- Ir₂TbB₂ (Fddd, no. 70): MACE-MPA-0 (machine-learned potential) volume 15 Å³ per atom